DFT results

precursor complex in the gas-phase ligand metathesis of NbI$_5$ with BH$_3$ giving NbHI$_4$ and BH$_2$I, multiplicity: singlet by ωB97X-D3(BJ) → Nb-I internuclear distance for the bond broken in going from reactants to products 2.72 Å, Mayer bond order of the reaction's scissile Nb–I bond 1.03, B-H internuclear distance for the bond broken in going from reactants to products 1.20 Å, Mayer bond order of the reaction's scissile B–H bond 0.97, d(Nb–H) for the bond formed by the reaction 3.72 Å, Mayer bond order for the niobium–hydrogen bond established in the course of the reaction 0.00
pre-reaction complex of the gas-phase insertion NbI$_5$ + SiCl$_2$ → Nb(SiCl$_2$I)I$_4$, multiplicity: singlet by ωB97X-D3(BJ) → Nb-I internuclear distance for the bond broken in going from reactants to products 2.86 Å, Mayer bond order of the reaction's scissile Nb–I bond 0.74, d(Nb–Si) for the bond formed by the reaction 3.69 Å, Mayer bond order for the niobium–silicon bond established in the course of the reaction 0.04, d(Si–I) for the bond formed by the reaction 2.68 Å, Mayer bond order for the silicon–iodine bond established in the course of the reaction 0.70
gas-phase formation of NbClI$_4$ and SiH$_2$ClI from NbI$_5$ and SiH$_2$Cl$_2$ via ligand exchange by ωB97X-D3(BJ) → reacting Nb-I bond length in reactant 1 2.60 Å, Mayer's bond order for the reacting niobium-iodine bond in the first-listed reactant 1.27, Hirshfeld charge of Nb in the first reactant 0.46 e, second reactant's reacting Si–Cl bond length 2.04 Å, Mayer bond order of the second reactant's reacting silicon–chlorine bond 1.18, Hirshfeld charge on Si in the second reactant 0.35 e